Simulation summary

DFT (r2SCAN) predicts that the (100) surface of CsVSe2 (C2/c) (10.5 Å film) has a magnetic moment of 0.50 μB per atom.